Calculated properties

compound  space group  case  theory  remark  result  measured
Ca1 O1  F-43m  -  r2SCAN meta-GGA  -  D_calc 2.601 g/cm^3; mean nearest-neighbour distance 2.266 Å; unit-cell parameter a 5.232 Å; average distance from the Ca site to its 4 nearest neighbors 2.266 Å  Ca1 O1 (halite, Fm-3m): density 3.35 g/cm³ (calculated from molar volume)
Co1 Fe1 Ni2  P4/mmm  -2% isotropic strain within the (001) plane  DFT-LDA  -  net magnetization 1.3 μB/atom  -
Au1 Ni1 Te1  F-43m  -  MACE-MPA-0 (machine-learned potential)  -  lowest zone-center optical phonon frequency (negative if imaginary) 88.71 cm⁻¹  -
Ag1 V1  Pmma  -  optPBE-vdW  -  DOS within ~0.2 eV of E_F 1.043 states/eV per atom; avg. Fermi velocity v_F 2.627 10⁵ m/s  -
Nb1 Pd1  P4/nmm  -  r2SCAN meta-GGA  -  average volume per atom 17 Å3/atom  -
Pb6 S2 Se3 Te1  Amm2  -  DD-r²SCANH+SOC  doubtful: the k-points may have missed a band edge, or a crossing of bands  computed E_g 0.2 eV  -
Ga2 Ru1 Zn1  P4/mmm  -  r2SCAN meta-GGA  doubtful: it relaxed to a cell whose proportions differ from the given one's by over 8%  DOS within ~0.2 eV of E_F 0.518 states/eV per atom; avg. Fermi velocity v_F 5.626 10⁵ m/s; G_H 51.75 GPa; Young's modulus (Voigt–Reuss–Hill average) 139.7 GPa; C11 202.9 GPa; C12 123.8 GPa  -
Ag3 Cu1 Hf1 Zn1  R3m  -  r2SCAN meta-GGA  -  formation energy from the elements 0.1 eV/atom  -
Bi1 Cu1 Ge1 Te1  R3m  -  SevenNet-0 (machine-learned potential)  -  lowest zone-center optical phonon frequency (negative if imaginary) 34.21 cm⁻¹  -
Al1 As3 N1 Sb3  Cm  lattice fixed to that of In3AlNAs3  HSEsol  -  computed E_g 0.0 eV  -
Lu2 O5 Sr3 Te1  P4/mmm  -  DFT (PBEsol)  doubtful  hole effective mass (harmonic mean over directions) 0.678 m_0  -
Mo2 Ta1 W3  Cmm2  -  DFT (PBEsol)  -  average volume per atom 16 Å3/atom  -